Calculated properties

a regular Si-Si bond with added S near the interface of SiO2 on Si(001), 0.2 Å into the amorphous SiO2 from interface 2
functional: HSE06 hybrid DFT
remark: one site in one model; shallow levels aren't counted; includes a wider rearrangement of the stack
charge state of lowest formation energy over the whole Si band gap: 0.00 e

regular Hf atom (as a self-trapping site) near the interface of HfO2/SiO2 on Si(001), 0.7 Å into the amorphous SiO2 from interface 2, the first interface of SiO2 with HfO2, at a site bonded to 5 O
functional: HSE06 hybrid DFT
remark: one site in one model; shallow levels aren't counted
charge state of lowest formation energy over the whole Si band gap: 0.00 e